Simulation summary

At the HSE06+D3 level, C6H6N4O2 (space group P-1, No. 2) (+3% biaxial strain parallel to (001)) shows a maximum distance from N to its first-shell neighbors of 1.335 Å and a (001) out-of-plane strain of -3.144 %.